Simulation summary

[PBEsol] tetragonal PtNiCu2 (I-4m2): transverse speed of sound in a polycrystal = 2.309 km/s, elastic Debye temperature = 336.8 K